Relaxed structures from a DFT study of these cases:
- C on O's site with added H near the interface of amorphous Al2O3 on bixbyite In2O3(001)
- C on O's site near the interface of amorphous Al2O3 on bixbyite In2O3(001)

They can include metastable forms and reference structures, such as a clean host or a free molecule. Learned potentials proposed many of the starting structures, and made any amorphous part.

A periodic cell (Al44CHIn48O137, charge +7), relaxed in r2SCAN:
231
Lattice="10.1571 0 0 0 10.1571 0 0 0 26.5713" pbc="T T T"
O 2.062 4.545 0.326
O 3.937 9.471 0.269
In 2.734 7.777 0.86
In 7.95 2.709 1.001
In 0.118 5.003 0.952
In 7.624 7.735 1.042
In 0.252 9.817 0.969
In 5.36 0.571 1.14
In 5.351 5.391 1.131
In 2.77 2.754 1.196
O 9.343 1.224 1.983
O 6.348 9.09 2.04
O 1.219 6.413 2.079
O 4.281 4.016 2.24
O 4.031 6.765 2.241
O 1.746 9.126 2.317
O 8.832 4.114 2.394
O 6.812 6.302 2.422
O 9.095 8.638 2.388
O 3.742 1.288 2.492
O 6.574 1.742 2.53
O 1.498 3.542 2.723
In 7.854 0.092 3.196
In 2.687 5.226 3.176
In 9.993 2.62 3.534
In 0.488 7.726 3.527
In 5.545 7.742 3.507
In 4.987 2.603 3.681
In 2.706 0.057 3.844
In 7.85 5.196 3.904
O 1.309 1.542 4.673
O 6.506 3.66 4.74
O 9.147 6.745 4.721
O 4.035 8.648 4.68
O 8.744 1.211 4.78
O 1.784 6.249 4.812
O 6.815 9.171 4.771
O 3.712 4.04 4.975
O 6.353 6.448 5.112
O 1.27 9.013 5.119
O 4.109 1.275 5.237
O 9.24 3.947 5.217
In 2.567 2.576 5.938
In 5.297 4.94 6.006
In 0.134 0.382 6.064
In 7.779 2.613 6.087
In 0.183 5.51 6.071
In 2.683 7.698 6.064
In 7.787 7.734 6.059
In 5.24 9.871 6.084
O 6.331 1.29 7.125
O 1.437 3.974 7.135
O 9.197 9.037 7.098
O 4.087 6.203 7.2
O 1.734 1.223 7.462
O 9.098 1.657 7.545
O 6.535 4.051 7.534
O 8.707 6.239 7.467
O 1.297 6.792 7.536
O 6.426 8.655 7.534
O 3.655 9.037 7.468
In 7.765 0.065 8.248
In 2.533 5.33 8.37
In 0.483 2.631 8.609
In 4.915 7.672 8.628
In 9.9 7.682 8.64
In 5.721 2.536 8.751
In 2.671 0.04 8.945
In 7.731 5.166 8.986
O 4.051 1.725 9.773
O 9.091 3.596 9.756
O 6.391 6.708 9.817
O 1.301 8.642 9.837
O 8.659 9.099 9.825
O 6.868 1.149 9.914
O 1.699 4.1 9.881
O 3.656 6.229 9.923
O 1.308 1.288 10.222
O 4.104 9.049 10.215
O 6.348 3.956 10.293
O 9.187 6.367 10.282
In 0.017 9.982 11.024
In 5.264 0.385 11.138
In 2.677 2.678 11.136
In 2.708 7.643 11.146
In 7.767 2.658 11.241
In 0.113 4.802 11.196
In 5.218 5.468 11.242
In 7.735 7.699 11.178
O 9.18 1.326 12.169
O 6.321 9.036 12.236
O 4.087 3.88 12.264
O 1.231 6.349 12.375
O 1.891 9.2 12.429
O 9.172 8.769 12.54
O 3.355 0.775 12.592
O 6.217 1.707 12.598
O 1.357 3.521 12.619
O 8.79 4.052 12.563
O 6.756 6.305 12.555
O 3.959 6.725 12.692
C 2.35 0.085 13.059
In 7.717 0.142 13.296
In 2.635 5.111 13.431
In 0.331 7.708 13.72
In 10.065 2.625 13.843
In 5.537 7.665 13.772
In 4.885 2.823 13.975
In 7.907 5.307 13.977
O 1.79 0.399 14.13
H 4.136 9.947 14.14
O 8.538 1.322 14.81
O 8.808 7.024 14.767
O 4.337 9.293 14.83
O 6.475 3.979 14.869
O 3.384 4.011 14.99
O 6.917 9.17 14.999
O 8.952 3.896 15.285
O 1.724 7.595 15.26
O 5.881 1.625 15.409
O 5.946 6.595 15.452
Al 7.481 2.582 15.552
O 0.647 1.963 15.685
Al 8.078 8.183 15.932
Al 5.628 10.133 15.862
In 2.331 9.374 16.01
O 1.179 5.036 16.092
Al 6.077 5.097 16.266
Al 9.476 0.958 16.468
O 9.351 9.311 16.571
O 3.191 0.859 16.664
Al 2.927 4.492 16.696
Al 9.592 4.848 16.687
Al 1.403 6.706 16.84
Al 1.821 1.863 16.983
O 4.818 4.165 17.075
O 7.665 5.078 17.127
O 8.043 1.984 17.17
O 9.81 6.631 17.288
O 7.485 7.85 17.549
O 5.777 9.804 17.537
O 2.852 6.019 17.645
O 1.454 8.393 17.845
O 0.509 1.075 17.878
O 2.258 3.284 17.922
O 9.68 3.98 18.338
Al 9.729 8.256 18.284
Al 7.883 6.324 18.383
Al 5.075 3.445 18.628
Al 5.94 8.18 18.603
Al 8.274 2.886 18.676
O 4.158 8.013 18.812
Al 6.333 0.616 18.886
O 6.294 6.46 19.166
O 4.955 1.746 19.27
O 6.753 3.645 19.276
Al 1.066 3.73 19.262
Al 2.593 8.704 19.255
Al 3.392 6.261 19.382
Al 0.679 0.702 19.57
O 4.305 4.636 19.616
O 8.993 7.013 19.584
O 9.649 9.526 19.6
O 2.406 0.25 19.744
O 7.709 1.447 19.742
O 6.668 9.322 19.816
O 0.279 2.339 20.194
O 1.942 4.882 20.234
O 2.111 7.329 20.212
Al 3.939 0.995 20.745
Al 5.897 5.549 20.651
Al 8.221 9.729 20.738
Al 6.517 2.598 20.876
O 4.406 6.483 21.088
Al 3.692 4.151 21.303
Al 8.68 6.786 21.328
O 3.13 2.443 21.451
O 5.627 1.241 21.638
O 5.508 3.987 21.622
O 7.369 5.667 21.608
Al 1.722 6.176 21.635
Al 9.44 2.346 21.738
O 3.775 9.555 21.728
O 9.212 0.58 21.938
O 7.875 3.056 21.867
O 7.972 8.349 21.871
O 10.136 6.085 22.043
Al 4.045 7.809 22.202
O 2.644 4.685 22.628
O 0.274 3.42 22.658
O 2.453 7.375 22.808
O 1.505 1.003 22.865
Al 1.969 2.9 22.878
Al 7 4.269 23.017
Al 2.95 0.038 23.161
Al 0.054 0.058 23.37
Al 5.773 1.181 23.419
Al 6.982 8.297 23.39
Al 10.022 4.986 23.477
O 5.256 7.794 23.49
O 0.146 8.551 23.886
O 6.963 10.049 23.92
O 4.141 0.97 24.044
O 6.221 2.765 24.012
O 8.452 4.655 24.11
O 6.145 5.425 24.051
O 7.994 7.329 24.414
Al 1.802 7.717 24.502
O 1.859 3.149 24.645
O 0.949 5.857 24.588
O 2.523 9.38 24.601
O 9.562 1.077 24.713
Al 4.894 6.398 24.843
Al 2.449 4.904 25.221
Al 7.992 0.379 25.317
Al 7.495 5.731 25.255
Al 9.484 7.764 25.347
O 4.236 4.626 25.398
O 3.189 6.816 25.391
Al 0.574 2.253 25.525
Al 5.379 3.263 25.501
Al 3.284 0.489 25.701
O 6.076 6.746 26.231
O 8.65 9.161 26.239
O 0.923 8.072 26.26
O 6.978 1.242 26.397
O 4.305 2.021 26.377
O 1.661 1.163 26.497
O 9.684 3.251 26.468
O 6.635 4.094 26.54
O 8.844 6.326 26.492

A periodic cell (Al44CHIn48O137, charge +7), relaxed in r2SCAN:
231
Lattice="10.1571 0 0 0 10.1571 0 0 0 26.5713" pbc="T T T"
O 2.053 4.554 0.32
O 3.929 9.483 0.264
In 2.727 7.788 0.859
In 7.942 2.723 0.998
In 0.112 5.015 0.952
In 7.62 7.75 1.042
In 0.246 9.83 0.967
In 5.351 0.584 1.137
In 5.348 5.407 1.135
In 2.763 2.767 1.193
O 9.338 1.24 1.98
O 6.343 9.106 2.035
O 1.216 6.428 2.074
O 4.273 4.03 2.233
O 4.027 6.781 2.242
O 1.743 9.143 2.315
O 8.825 4.13 2.39
O 6.809 6.319 2.42
O 9.092 8.654 2.385
O 3.736 1.304 2.488
O 6.567 1.757 2.525
O 1.489 3.562 2.716
In 7.851 0.11 3.193
In 2.683 5.242 3.176
In 9.988 2.638 3.533
In 0.487 7.745 3.525
In 5.543 7.761 3.507
In 4.984 2.62 3.677
In 2.702 0.076 3.844
In 7.85 5.217 3.902
O 1.308 1.566 4.672
O 6.504 3.681 4.732
O 9.147 6.766 4.716
O 4.035 8.67 4.677
O 8.742 1.232 4.778
O 1.781 6.271 4.808
O 6.814 9.19 4.765
O 3.709 4.059 4.969
O 6.355 6.47 5.108
O 1.269 9.035 5.117
O 4.107 1.296 5.233
O 9.24 3.97 5.213
In 2.566 2.596 5.94
In 5.295 4.961 5.999
In 0.136 0.408 6.065
In 7.777 2.637 6.083
In 0.183 5.534 6.07
In 2.685 7.719 6.062
In 7.79 7.758 6.056
In 5.242 9.894 6.08
O 6.332 1.313 7.116
O 1.438 3.998 7.137
O 9.199 9.063 7.096
O 4.085 6.227 7.187
O 1.737 1.247 7.465
O 9.101 1.687 7.543
O 6.537 4.07 7.521
O 8.713 6.266 7.459
O 1.3 6.816 7.533
O 6.433 8.684 7.527
O 3.659 9.061 7.466
In 7.77 0.092 8.249
In 2.536 5.354 8.368
In 0.483 2.659 8.613
In 4.922 7.697 8.621
In 9.91 7.717 8.637
In 5.712 2.556 8.739
In 2.683 0.066 8.949
In 7.729 5.195 8.973
O 4.051 1.745 9.778
O 9.092 3.631 9.763
O 6.402 6.733 9.79
O 1.317 8.667 9.838
O 8.682 9.143 9.831
O 6.867 1.179 9.9
O 1.698 4.131 9.889
O 3.669 6.254 9.906
O 1.308 1.322 10.22
O 4.119 9.079 10.218
O 6.337 3.981 10.272
O 9.193 6.405 10.263
In 0.048 10.012 11.037
In 5.277 0.411 11.15
In 2.673 2.703 11.143
In 2.724 7.66 11.14
In 7.75 2.692 11.224
In 0.109 4.854 11.192
In 5.223 5.489 11.235
In 7.744 7.73 11.164
O 9.178 1.376 12.174
O 6.36 9.068 12.205
O 4.092 3.877 12.268
O 1.256 6.373 12.355
O 2.009 9.294 12.379
O 6.75 6.357 12.508
O 9.238 8.802 12.547
O 6.258 1.727 12.585
O 1.335 3.551 12.635
O 8.738 4.136 12.559
O 3.351 0.93 12.698
O 3.965 6.716 12.669
C 2.458 0.098 13.118
In 7.745 0.145 13.293
In 2.664 5.124 13.427
In 0.379 7.721 13.729
In 9.945 2.751 13.773
In 5.508 7.713 13.762
In 4.858 2.735 13.97
In 7.802 5.362 14.007
O 1.898 0.195 14.249
O 8.646 1.294 14.843
O 8.888 6.99 14.767
O 6.474 3.878 14.869
O 4.436 9.07 14.944
H 1.402 1.318 15.002
O 3.371 3.985 14.988
O 7.017 9.147 14.956
O 8.943 3.853 15.307
O 6.153 6.437 15.277
O 1.754 7.466 15.26
O 5.918 1.53 15.36
Al 7.471 2.508 15.545
O 0.856 1.9 15.614
Al 5.643 10.027 15.799
Al 8.094 8.116 15.919
In 2.696 9.118 16.032
O 1.146 4.953 16.16
Al 6.092 5.016 16.248
Al 9.435 0.872 16.51
Al 2.902 4.444 16.697
Al 9.561 4.819 16.711
O 9.304 9.256 16.664
O 3.211 0.741 16.75
Al 1.373 6.649 16.843
Al 1.901 1.746 17.125
O 4.807 4.141 17.075
O 8.036 1.946 17.174
O 7.655 5.002 17.165
O 9.776 6.605 17.295
O 7.356 7.748 17.459
O 5.812 9.803 17.508
O 2.847 5.986 17.635
O 1.457 8.351 17.836
O 0.449 1.111 17.879
O 2.277 3.233 17.964
Al 9.769 8.233 18.3
O 9.67 3.949 18.356
Al 7.843 6.312 18.375
Al 5.049 3.431 18.637
Al 5.923 8.177 18.57
Al 8.241 2.888 18.664
O 4.135 8.016 18.765
Al 6.331 0.608 18.859
O 6.269 6.456 19.184
Al 2.58 8.707 19.243
O 4.94 1.727 19.265
O 6.725 3.627 19.283
Al 1.056 3.72 19.278
Al 3.364 6.244 19.376
Al 0.648 0.702 19.587
O 4.284 4.625 19.623
O 8.955 7.029 19.566
O 9.654 9.511 19.61
O 2.38 0.263 19.713
O 7.703 1.44 19.739
O 6.666 9.311 19.792
O 0.29 2.333 20.218
O 1.917 4.904 20.217
O 2.104 7.34 20.213
Al 3.935 0.999 20.738
Al 5.882 5.557 20.663
Al 8.205 9.729 20.727
Al 6.511 2.593 20.878
O 4.384 6.486 21.084
Al 3.693 4.149 21.313
Al 8.662 6.794 21.319
O 3.122 2.445 21.447
O 5.618 1.24 21.639
O 5.501 3.99 21.629
O 7.361 5.668 21.61
Al 1.71 6.183 21.633
Al 9.43 2.348 21.746
O 3.751 9.562 21.711
O 9.2 0.58 21.932
O 7.865 3.057 21.87
O 7.955 8.354 21.866
O 10.121 6.096 22.033
Al 4.029 7.816 22.195
O 2.627 4.69 22.614
O 0.26 3.431 22.659
O 2.441 7.382 22.806
O 1.49 1.01 22.858
Al 1.954 2.905 22.873
Al 6.992 4.274 23.019
Al 2.937 0.048 23.153
Al 0.041 0.063 23.367
Al 5.763 1.188 23.421
Al 6.97 8.306 23.388
Al 10.008 5 23.472
O 5.242 7.804 23.48
O 0.135 8.557 23.883
O 6.952 10.057 23.92
O 4.129 0.977 24.036
O 6.212 2.773 24.012
O 6.136 5.436 24.047
O 8.441 4.665 24.11
O 7.983 7.34 24.413
Al 1.791 7.726 24.501
O 1.85 3.155 24.64
O 0.941 5.865 24.58
O 2.511 9.391 24.594
O 9.552 1.088 24.706
Al 4.883 6.405 24.841
Al 2.437 4.913 25.216
Al 7.983 0.39 25.315
Al 7.484 5.742 25.255
Al 9.473 7.775 25.346
O 4.223 4.635 25.381
O 3.179 6.827 25.389
Al 0.564 2.264 25.522
Al 5.367 3.275 25.499
Al 3.273 0.5 25.696
O 6.065 6.757 26.227
O 8.643 9.173 26.236
O 0.914 8.082 26.256
O 6.97 1.255 26.394
O 4.295 2.032 26.37
O 1.651 1.173 26.492
O 9.676 3.264 26.463
O 6.623 4.108 26.537
O 8.835 6.338 26.49

A periodic cell (Al44CHIn48O137, charge +7), relaxed in r2SCAN:
231
Lattice="10.1571 0 0 0 10.1571 0 0 0 26.5713" pbc="T T T"
O 6.594 4.11 -0.002
O 2.041 4.566 0.33
O 3.921 9.501 0.267
In 2.725 7.804 0.846
In 0.096 5.043 0.93
In 7.935 2.738 0.999
In 7.604 7.774 1.037
In 0.242 9.845 0.954
In 5.346 0.601 1.135
In 5.342 5.428 1.144
In 2.755 2.777 1.192
O 9.339 1.252 1.983
O 6.332 9.123 2.049
O 1.203 6.434 2.083
O 4.266 4.049 2.243
O 4.018 6.802 2.252
O 1.738 9.155 2.313
O 8.831 4.146 2.392
O 6.807 6.338 2.43
O 9.083 8.667 2.388
O 3.737 1.318 2.493
O 6.567 1.77 2.539
O 1.51 3.561 2.74
In 7.851 0.124 3.188
In 2.676 5.258 3.172
In 9.995 2.649 3.521
In 0.482 7.763 3.516
In 5.544 7.774 3.512
In 4.983 2.638 3.674
In 2.704 0.088 3.834
In 7.858 5.234 3.899
O 1.315 1.573 4.669
O 6.508 3.699 4.732
O 9.152 6.784 4.728
O 4.043 8.69 4.685
O 8.754 1.236 4.776
O 1.788 6.284 4.825
O 6.828 9.203 4.78
O 3.714 4.076 4.983
O 6.365 6.488 5.125
O 1.27 9.043 5.112
O 4.121 1.314 5.24
O 9.249 3.984 5.214
In 2.571 2.61 5.933
In 5.304 4.974 5.997
In 0.145 0.415 6.056
In 7.787 2.644 6.06
In 0.19 5.553 6.07
In 2.689 7.744 6.058
In 7.804 7.771 6.067
In 5.254 9.913 6.079
O 6.367 1.313 7.119
O 1.437 4.025 7.138
O 9.229 9.069 7.124
O 4.092 6.236 7.19
O 1.732 1.256 7.445
O 9.095 1.704 7.536
O 6.566 4.09 7.521
O 8.747 6.276 7.485
O 6.452 8.7 7.544
O 3.663 9.08 7.47
O 1.324 6.872 7.57
In 7.799 0.099 8.25
In 2.54 5.378 8.368
In 0.468 2.679 8.581
In 4.93 7.696 8.601
In 5.753 2.57 8.716
In 9.935 7.725 8.672
In 2.716 0.118 8.942
In 7.762 5.17 8.974
O 4.054 1.796 9.625
O 9.084 3.598 9.814
O 6.42 6.71 9.758
O 6.907 1.192 9.931
O 1.673 4.17 9.877
O 3.656 6.282 9.915
O 8.722 9.15 9.855
O 1.368 8.725 10.004
O 1.247 1.368 10.158
O 4.176 9.054 10.192
O 6.364 3.948 10.305
O 9.223 6.378 10.282
In 2.687 2.74 11.043
In 5.343 0.383 11.111
In 7.763 7.688 11.132
In 0.065 10.061 11.067
In 0.097 4.796 11.23
In 5.219 5.485 11.175
In 2.769 7.72 11.194
In 7.761 2.662 11.302
O 3.304 0.805 11.916
O 4.072 3.922 12.229
O 6.431 9.035 12.19
O 9.195 1.324 12.296
O 1.261 6.374 12.327
O 6.771 6.283 12.463
O 1.347 3.522 12.642
O 3.96 6.737 12.644
O 9.32 8.736 12.552
O 6.233 1.659 12.688
O 8.78 4.03 12.655
C 2.897 0.488 13.101
O 2.129 9.62 13.239
In 7.866 10.145 13.331
In 2.638 5.154 13.395
In 5.556 7.622 13.723
In 0.28 7.521 13.76
In 10.085 2.614 13.917
In 4.694 2.843 13.974
In 7.705 5.194 14.003
O 3.266 1.181 14.09
H 6.072 1.187 14.187
O 8.824 6.783 14.777
O 6.418 3.695 14.949
O 4.452 8.898 14.92
O 7.053 8.957 14.932
O 8.546 1.154 15.014
O 3.354 4.127 15.001
O 5.9 1.275 15.176
O 6.099 6.233 15.168
O 1.656 7.551 15.263
O 0.903 1.363 15.421
O 8.934 3.658 15.432
In 2.56 9.362 15.56
Al 7.463 2.416 15.675
Al 5.658 9.767 15.808
Al 8.118 7.937 15.965
O 1.094 5.011 16.116
Al 9.67 0.601 16.329
Al 6.04 4.931 16.287
Al 2.841 4.471 16.718
Al 9.535 4.808 16.722
O 9.283 9.099 16.675
O 3.142 0.561 16.876
Al 1.349 6.725 16.87
Al 1.844 1.663 16.986
O 4.746 4.094 17.109
O 7.597 4.955 17.2
O 9.693 6.589 17.289
O 7.383 1.987 17.388
O 7.194 7.646 17.393
O 5.777 9.786 17.491
O 2.804 5.993 17.642
O 0.349 1.126 17.813
O 2.162 3.183 17.834
O 1.382 8.311 17.88
O 9.607 3.907 18.333
Al 7.779 6.308 18.395
Al 9.791 8.187 18.399
Al 5.897 8.225 18.606
Al 6.479 0.747 18.659
Al 8.102 3 18.679
Al 5.032 3.433 18.691
O 4.139 7.988 18.815
Al 1.017 3.699 19.235
Al 2.583 8.725 19.175
O 5 1.735 19.267
O 6.258 6.501 19.265
O 6.666 3.773 19.419
Al 3.325 6.243 19.4
Al 0.652 0.714 19.533
O 8.914 7.029 19.574
O 9.655 9.529 19.625
O 2.377 0.271 19.688
O 4.185 4.584 19.65
O 6.76 9.431 19.67
O 7.748 1.562 19.811
O 1.777 4.971 20.122
O 0.336 2.323 20.217
O 2.119 7.39 20.236
Al 3.967 0.987 20.715
Al 5.893 5.529 20.692
Al 8.195 9.784 20.725
Al 6.513 2.586 20.923
O 4.363 6.429 21.117
Al 8.624 6.821 21.343
Al 3.729 4.136 21.371
O 3.145 2.432 21.462
Al 1.667 6.192 21.593
O 5.623 1.233 21.667
Al 9.406 2.357 21.704
O 5.495 3.988 21.692
O 7.348 5.684 21.667
O 3.753 9.563 21.712
O 7.896 8.388 21.845
O 7.853 3.074 21.927
O 9.181 0.597 21.953
O 10.088 6.127 22.046
Al 3.992 7.803 22.175
O 0.227 3.432 22.648
O 2.56 4.688 22.555
Al 1.919 2.902 22.846
O 2.415 7.366 22.809
O 1.483 1.022 22.871
Al 2.937 0.062 23.143
Al 6.993 4.279 23.053
Al 0.031 0.083 23.368
Al 5.752 1.2 23.441
Al 6.935 8.325 23.381
Al 9.997 5.004 23.466
O 5.213 7.8 23.474
O 0.122 8.575 23.885
O 6.929 10.063 23.944
O 6.209 2.775 24.048
O 4.118 0.988 24.052
O 8.441 4.686 24.142
O 6.128 5.438 24.081
O 7.962 7.369 24.409
Al 1.78 7.736 24.489
O 1.828 3.179 24.624
O 0.923 5.873 24.591
O 2.506 9.397 24.585
O 9.543 1.094 24.723
Al 4.866 6.423 24.839
Al 2.411 4.922 25.222
Al 7.973 0.4 25.32
Al 7.478 5.778 25.252
Al 9.461 7.796 25.338
O 4.194 4.648 25.367
O 3.164 6.843 25.403
Al 0.553 2.279 25.513
Al 5.346 3.299 25.507
Al 3.264 0.508 25.688
O 6.05 6.779 26.237
O 8.634 9.184 26.244
O 0.901 8.098 26.261
O 6.974 1.252 26.421
O 4.286 2.049 26.381
O 1.645 1.19 26.489
O 9.672 3.274 26.473
O 8.819 6.362 26.491

A periodic cell (Al44CHIn48O137, charge +3), relaxed in r2SCAN:
231
Lattice="10.1571 0 0 0 10.1571 0 0 0 26.5713" pbc="T T T"
O 6.546 4.092 0.067
O 1.988 4.566 0.267
O 3.896 9.484 0.317
In 2.689 7.791 0.924
In 0.098 4.996 1.042
In 0.222 9.851 1.034
In 7.895 2.727 1.074
In 7.606 7.778 1.117
In 5.303 0.592 1.211
In 2.715 2.814 1.199
In 5.343 5.454 1.217
O 9.32 1.266 2.047
O 1.206 6.465 2.116
O 6.316 9.122 2.107
O 4.218 4.053 2.194
O 4.011 6.813 2.312
O 8.755 4.162 2.441
O 9.079 8.685 2.439
O 1.729 9.187 2.377
O 3.676 1.359 2.504
O 6.79 6.361 2.491
O 6.519 1.771 2.583
O 1.387 3.658 2.652
In 7.831 0.147 3.268
In 2.66 5.271 3.264
In 9.982 2.699 3.615
In 0.487 7.789 3.601
In 5.521 7.781 3.62
In 4.927 2.695 3.705
In 2.672 0.177 3.928
In 7.799 5.25 3.999
O 4.013 8.749 4.728
O 8.746 1.289 4.816
O 1.352 1.722 4.764
O 6.44 3.711 4.777
O 9.113 6.836 4.764
O 6.801 9.221 4.824
O 3.658 4.166 4.865
O 1.738 6.374 4.857
O 4.106 1.359 5.234
O 9.208 4.056 5.216
O 6.326 6.467 5.204
O 1.261 9.129 5.165
In 0.163 0.519 6.131
In 2.683 2.724 6.138
In 7.77 2.718 6.133
In 0.157 5.619 6.147
In 7.763 7.8 6.141
In 5.226 9.983 6.138
In 5.218 4.926 6.16
In 2.675 7.807 6.151
O 6.334 1.377 7.127
O 1.263 4.088 7.144
O 9.213 9.138 7.131
O 4.105 6.459 7.152
O 1.715 1.31 7.497
O 6.792 4.144 7.507
O 8.744 6.389 7.525
O 3.648 9.211 7.531
O 9.095 1.758 7.557
O 4.003 3.683 7.63
O 1.359 6.866 7.635
O 6.424 8.769 7.587
In 7.778 0.185 8.271
In 2.682 5.266 8.328
In 0.436 2.772 8.625
In 5.573 2.727 8.656
In 4.893 7.783 8.663
In 9.958 7.805 8.694
In 2.646 0.191 9.017
In 7.767 5.257 9.015
O 9.093 3.708 9.847
O 6.424 6.821 9.817
O 6.881 1.316 9.862
O 4.053 1.71 9.859
O 1.678 4.229 9.931
O 3.663 6.341 9.919
O 8.685 9.223 9.867
O 1.308 8.786 9.975
O 1.138 1.439 10.153
O 6.33 4.053 10.257
O 9.221 6.468 10.305
O 4.067 9.127 10.289
In 5.361 0.45 11.035
In 2.627 2.781 11.132
In 0.003 10.135 11.127
In 7.729 2.764 11.242
In 5.24 5.578 11.213
In 2.689 7.729 11.167
In 7.784 7.767 11.218
In 0.114 4.929 11.273
O 4.093 4.02 12.171
O 6.332 9.1 12.157
O 9.098 1.421 12.365
O 1.245 6.57 12.406
O 1.905 0 12.488
C 2.703 1.008 12.549
O 6.25 1.74 12.576
O 8.701 4.138 12.609
O 6.796 6.335 12.57
O 9.202 8.837 12.584
O 1.309 3.748 12.723
O 3.997 6.913 12.678
In 7.662 0.131 13.363
In 2.706 5.312 13.419
O 3.389 1.068 13.628
In 4.866 2.775 13.819
In 5.611 7.683 13.799
In 9.968 2.77 13.854
In 0.335 7.793 13.926
In 7.816 5.266 14.145
O 3.694 4.162 14.81
O 8.82 6.988 14.819
O 6.904 8.989 14.836
In 2.028 9.763 14.849
O 6.574 3.579 15.064
O 8.37 1.212 15.182
O 0.764 1.354 15.249
O 4.1 8.769 15.226
O 5.472 1.274 15.308
O 9.246 4.1 15.305
O 6.065 6.16 15.281
O 2.365 6.341 15.466
H 3.769 7.944 15.629
Al 6.954 2.013 15.811
Al 7.941 8.089 15.901
Al 4.604 0.09 16.227
Al 9.619 0.609 16.308
Al 3.046 4.763 16.349
Al 6.012 4.755 16.311
O 1.508 3.784 16.375
O 2.991 0.774 16.456
Al 10.072 4.61 16.745
O 9.208 9.097 16.747
Al 1.77 2.032 16.858
Al 1.655 6.868 17.017
O 4.616 4.014 17.132
O 10.151 6.342 17.151
O 7.472 4.814 17.397
O 7.167 7.628 17.387
O 7.229 2.004 17.545
O 5.563 9.828 17.587
O 0.387 1.195 17.702
O 2.759 5.787 17.857
O 1.415 8.377 17.922
Al 9.782 8.203 18.346
O 9.712 3.855 18.366
Al 7.639 6.278 18.4
O 2.4 2.781 18.477
Al 7.949 3.368 18.484
Al 4.134 3.184 18.63
Al 5.838 8.23 18.602
Al 6.425 0.773 18.759
O 4.081 7.922 18.852
O 4.909 1.725 19.333
O 6.194 6.534 19.325
Al 2.56 8.677 19.306
Al 0.681 0.733 19.418
Al 1.07 3.607 19.434
O 8.922 6.967 19.441
Al 3.349 6.156 19.531
O 6.749 9.373 19.639
O 9.665 9.546 19.577
O 2.376 0.22 19.732
O 6.856 3.88 19.719
O 4.275 4.516 19.739
O 7.662 1.444 19.978
O 0.304 2.23 20.286
O 1.862 4.869 20.343
O 2.075 7.313 20.288
Al 5.948 5.317 20.611
Al 8.174 9.848 20.695
Al 3.94 0.988 20.796
Al 6.534 2.573 20.966
O 4.326 6.32 21.192
Al 8.589 6.803 21.276
O 3.118 2.453 21.531
Al 3.738 4.185 21.507
O 5.566 1.231 21.723
Al 9.347 2.3 21.721
O 7.331 5.684 21.693
Al 1.658 6.174 21.693
O 3.734 9.514 21.747
O 5.487 3.952 21.83
O 7.899 8.382 21.803
O 9.174 0.543 22.008
O 10.053 6.125 22.029
O 7.811 2.974 22.107
Al 4.011 7.747 22.217
O 0.204 3.429 22.615
O 2.576 4.675 22.759
O 1.481 0.981 22.918
Al 1.879 2.862 22.885
O 2.414 7.371 22.856
Al 6.949 4.248 23.113
Al 2.926 0.008 23.193
Al 0.014 0.062 23.407
Al 6.957 8.304 23.366
Al 5.739 1.191 23.486
Al 9.945 4.993 23.458
O 5.23 7.781 23.496
O 0.114 8.559 23.933
O 6.923 10.04 23.967
O 4.108 0.937 24.094
O 6.177 2.747 24.146
O 6.125 5.434 24.139
O 8.421 4.675 24.188
O 7.963 7.367 24.432
Al 1.762 7.72 24.549
O 0.884 5.879 24.565
O 2.487 9.375 24.646
O 1.754 3.125 24.651
O 9.514 1.074 24.76
Al 4.849 6.394 24.893
Al 2.377 4.889 25.154
Al 7.475 5.788 25.293
Al 7.944 0.38 25.365
O 4.16 4.621 25.358
O 3.152 6.833 25.426
Al 9.451 7.781 25.391
Al 0.501 2.257 25.573
Al 5.306 3.287 25.578
Al 3.239 0.493 25.74
O 6.036 6.774 26.278
O 0.888 8.083 26.304
O 8.622 9.171 26.287
O 4.244 2.026 26.408
O 1.609 1.172 26.529
O 6.95 1.219 26.48
O 9.622 3.255 26.525
O 8.803 6.358 26.539
